Computed values

## trisodium arsenide (space group P6_3cm, no. 185)
DD-r²SCANH with spin-orbit coupling results
calculated band gap: 1.0 eV

## zirconium manganese iron silicide Zr2MnFeSi2 (space group Pmc2_1, no. 26)
r2SCAN results
calculated band gap: 0.0 eV

## ordered GeTe0.25Se0.75 (space group R3m, no. 160)
G0W0 with spin-orbit coupling results
calculated band gap: 0.3 eV

## WAcO4Cl (space group P2_1/c, no. 14)
an optimally tuned hybrid with spin-orbit coupling results
calculated band gap: 6.7 eV